Calculations on ordered In0.4Ga0.4Al0.2N (space group Imm2) with HISS yield a calculated E_gap of 2.51 eV.
With DFT (r2SCAN), we obtain for ordered ZrSiSe0.25S0.75 (space group I4mm) a Voigt–Reuss–Hill shear modulus of 77.16 GPa, a Young's modulus (Voigt–Reuss–Hill average) of 190.1 GPa, a highest zone-center phonon frequency of the computed cell of 388.9 cm⁻¹, an enthalpy of mixing ΔH_mix from the P4/nmm end members ZrSiS and ZrSiSe of 10.62 meV/atom, a Hill-averaged Poisson ratio of 0.232 and a polycrystalline longitudinal elastic wave velocity vl of 6.551 km s⁻¹.